With r2SCAN+SOC, we obtain for Zr₃AlC₂ MAX phase [P6₃/mmc] a density of states within about 0.4 eV of the Fermi energy of 0.268 states/eV per atom.

With HSE06, we obtain for Sc₃Ir₆Al₂Ga₁₉ [P1] (intermediate defect pair) a density of states within about 0.4 eV of the Fermi energy of 0.353 states/eV per atom.